DFT results

| compound | symmetry | system | functional | remark | electron affinity [eV] |
|---|---|---|---|---|---|
| TiPBr | P3m1 | sheet, 3 layers | LDA | doubtful | 4.38 |